Simulation summary

(101) surface of α-cristobalite SiO2 with 4.9 Q³ silanols/nm², band of the bend of OH bonded to Ir and Si (one mode per cell) at the reacting site after the step O-H* + Ir(EtCp)(cod) → O-Ir(cod)* + EtCpH (cod = 1,5-cyclooctadiene), cell covering 1.6 square nanometres by r2SCAN+rVV10 (remark: not checked against measurements; the product may have lower forms) => out-of-plane IR intensity per cell 49 km/mol
OH/H-terminated Si(100)-(2×1) (one of each per dimer, all OH on the same side of the dimer row), band of the Si-O stretch of OH bonded to Hf and Si (one mode per cell) at the reacting site before the step O-H* + O-HfCl3* → (O)2HfCl2* + HCl (earlier: HfCl4 binds at O-H and loses Cl as HCl), cell covering 1.2 square nanometres by r2SCAN+rVV10 (remark: not checked against measurements) => out-of-plane IR intensity per cell 32 km/mol
(0001)-oriented β-Si3N4 with 6.0 NH2 and 6.0 NH surface species per nm², band of the antisymmetric N-H stretch of weakly hydrogen-bonded NH2 bonded to Hf and Si (the lower in wavenumber of 2 such; one mode per cell) at the reacting site after the step N-H* + N-Hf(NH2)3* → (N)2Hf(NH2)2* + NH3 (earlier: HfCl4 binds at N-H and loses Cl as HCl, then NH3 replaces the grafted group's Cl with NH2, releasing HCl (three times)), cell covering 1.5 square nanometres by PBEsol (remark: not checked against measurements; the product may have lower forms) => out-of-plane IR intensity per cell 7.6 km/mol